DFT results

r2SCAN+rVV10 predicts that Pb₃Sn₂Ge₃Te₂Se₆ (Cm) (remark: doubtful: it includes the strain energy of another functional's geometry) has a mixing enthalpy with respect to Pm SnGe₃TeSe₃ and Pm SnPb₃TeSe₃ of 25.64 meV atom⁻¹.